Crystal, Symmetry, Case, Theory, Remark, Atomic volume [Å^3/atom]
triclinic ordered ZnSn0.75Ge0.25N2, "P1, triclinic", at 5 GPa, HSE06, -, 12.5
TaRhSn, F-43m, -, r²SCAN, -, 19.5
trigonal ordered BeHg0.5Zn0.5Te2, "P3m1, trigonal", -, HISS+SOC, -, 26.7
TaWCN, P-6m2, -, r²SCAN, -, 10.7
trigonal Mg2 N2 Sr1, "P-3m1, trigonal", -, OFR2, -, 14.2
tetragonal Ba3 O4 Pt1, "I4/mmm, tetragonal", -0.5% biaxial strain in the (001) plane, BEEF-vdW, -, 18.8
monoclinic Fe1 Ir3 Rh1, "Cm, monoclinic", -, HSE06, not the ground state, 13.7
cubic Cu3 Ga1, "Fm-3m, cubic", -, HISS, -, 12.5